Q: What does optB88-vdW//r2SCAN+rVV10 give for the reaction Mo(CO)6 → Mo(CO)5* + CO* at a full inhibitor layer of thiophene (bound by thiophene → C4H3S* + ½ H2; 3.9 per nm²), less one molecule per cell, on bare TiN(100) (1.78 nm² cell) (remark: not checked against measurements; the inhibitors move aside, over an unknown barrier)?
A: The transition-state energy (relative to the separated reactants) is -0.10 eV, the activation barrier (from the adsorbed state) is 1.04 eV and the shift of the transition-state energy by the inhibitor (inhibited less uninhibited surface, each at its best site) is 0.72 eV.

Task: estimate the transition-state theory on HSE06-D3(BJ)//r2SCAN+rVV10 result for the reaction N-H* + Si(NCO)4 → N-Si(NCO)3* + HNCO on NH2/NH-terminated amorphous Si3N4 (4.3 NH2/nm², 4.3 NH/nm²) (in-plane cell area 1.16 nm², pressure of the gas 10 Pa) (remark: not checked against measurements; its edge-sharing tetrahedra may be unusually reactive; one patch of a glass that a learned potential made; the slab has a lower form).
Answer: Arrhenius activation energy of desorption of the gaseous product (250 °C) 0.49 eV and log10 of the rate constant of desorption of the gaseous product in s⁻¹ (250 °C) 11.6